Computed values

NbS2, 2D sheet, two monolayers in the same orientation, sulfur above niobium | LDA | mean density of states in a window of roughly ±0.2 eV centred on EF: 0.822 states/eV per atom | interlayer binding energy of the bilayer: 0.277 J/m²
TaS2, sheet, two layers, parallel, S over a hollow | PBE+D3(BJ) | mean density of states in a window of roughly ±0.2 eV centred on EF: 0.734 states/eV per atom | interlayer binding energy of the bilayer: 0.524 J/m²